r²SCAN gives Zn2VO4 [Fd-3m] a formation energy from the elements of -1.98 eV per atom.
BEEF-vdW predicts that Ba2PtH4 [I4/mmm] has a formation energy from the elements of -0.60 eV per atom.